Computed values

PtSc<sub>4</sub>Se<sub>2</sub>S (space group P2/m) by DFT (r2SCAN) => unscreened Drude plasma energy 2.90 eV, minimum unscreened plasma energy over polarizations 2.68 eV, energy of the lowest plasmon mode 16.58 eV, solar-weighted absorptance of an optically thick sample 57 %, daylight transmittance of a 10 nm film 46 %, hyperbolic bandwidth 0.00 eV